First-principles data

## amorphous InGaZnO₄ (a-InGaZnO₄), O atom (bonded to 2 Ga and 1 Zn; 3.72 Å from the defect) at interstitial H (charge -1; as a hydroxyl; nearest metals Ga at 2.5 Å, In at 2.6 Å, Zn at 2.8 Å, Zn at 2.9 Å and In at 3.1 Å)
r²SCAN results
remark: not checked against measurements; a learned potential made the glass; it may ionize in a larger cell; metals trap two of the electrons, and in HSE06 such forms are almost never as stable as charge +1; without the cell's charged background, about 0.2 eV higher per unit of positive charge; with the core hole its sign may differ
initial-state ΔBE(O 1s) vs. the O mean in the defect-free film: 0.02 eV
ΔEB(O 1s, initial state) with respect to the same site in the defect-free cell: -0.02 eV